r2SCAN meta-GGA gives the (001) surface of NbMnCo2 in P4/mmm a surface energy of 2.26 J/m2.
r2SCAN meta-GGA gives the trigonal V<sub>2</sub>W (01-12) surface in P-3m1 a surface energy of 3.04 J/m2.